First-principles data

B2H6 adsorbed on the clean Rh(111) surface (coverage 1.01 per nm², reacted: split into B2H5 (on Rh) and H (on Rh), 2 B-H bonds opened) was studied in r2SCAN+rVV10, where its shortest bond from adsorbate B to surface Rh equals 2.14 Å and its shortest bond from adsorbate H to surface Rh equals 1.67 Å.